Simulation summary

crystal & space group & case & theory & remark & result \\
\hline
chalcopyrite GaAlAs2 & I-42d & As vacancy & HSE06 hybrid DFT & further charges may be stable & (+3/+1) charge transition level above the VBM 0.24 eV; (+3/+1) charge transition level below the CBM 1.84 eV; (+1/-1) charge transition level above the VBM 1.05 eV; (+1/-1) charge transition level below the CBM 1.03 eV; (-1/-3) charge transition level above the VBM 1.85 eV; (-1/-3) charge transition level below the CBM 0.23 eV \\
potassium sodium gallium antimonide (K6Na3GaSb4) & P6_3/mmc & antisite potassium on the sodium sublattice & r2SCAN+rVV10 with HSE06 band edges & - & no. of unpaired electrons for defect charge +1 1; no. of unpaired electrons for defect charge 0 0.00 \\
CuPt-ordered InGaP2 & - & (11-20) surface plane, InGaP2-terminated, with InGaP2 beneath & r2SCAN meta-GGA & - & mean tensile surface stress (τ11 + τ22)/2 0.6 N/m \\
NaZnPO4 & P21/c & Mn on Zn's site & HSE06 hybrid DFT & - & (+1/0) charge transition level above the VBM 1.27 eV; (+1/0) charge transition level below the CBM 4.60 eV \\
monoclinic aluminum niobate & - & oxygen vacancy defect, 4i site at (0.37, 0, 0.81) & r2SCAN with HSE06 band edges & - & emission linewidth at room temperature for hole capture by the +1 charge state 0.69 eV \\
La6Ti3O5Se9 & C2/m & (201) surface plane, O-terminated, with La, a half layer of Se and La beneath & r2SCAN meta-GGA & - & electron work function 2.76 eV \\
Ag2Cu(NO3)4 & P-1 & (001) surface plane, terminated by O (out of NO), with a half layer of O, N (out of NO), O, N (out of NO) and O beneath, from the bulk band edges & HSE06 hybrid DFT & - & E_vac − E_VBM 8.72 eV \\
cubic cadmium sulfide & F-43m & silver at the cadmium position, in the growth environment that most promotes this defect & r2SCAN with HSE06 band edges & further charges may be stable & ΔEf(q = +3) with the Fermi energy at the VBM 1.83 eV; ΔEf(q = +2) with the Fermi energy at the VBM 1.20 eV; ΔEf(q = +1) with the Fermi energy at the VBM 1.21 eV; ΔEf(q = 0) with the Fermi energy at the VBM 0.84 eV; ΔEf(q = -1) with the Fermi energy at the VBM 1.75 eV \\
monoclinic ZrO2 & P21/c & La on Zr's site next to Y on Zr's site & HSE06 hybrid DFT & - & M_tot (q = 0) 0 μB; M_tot (q = -2) 0 μB \\
BiSb3S6 & P21/m & (001) surface, ending in S over S and Sb, from the bulk band edges & r2SCAN+rVV10 & - & E_vac − E_VBM 6.09 eV \\
Sr3(AsO4)2 & R-3m & (0001) surface, ending in Sr over 3 O, from the bulk band edges & r2SCAN meta-GGA & - & electron affinity χ -0.11 eV \\
Dy3AgGeS7 & P63 & Zr on Dy's site & HSE06 hybrid DFT & 4f levels left out & (+1/0) charge transition level above the VBM 2.02 eV; (+1/0) charge transition level below the CBM 0.91 eV \\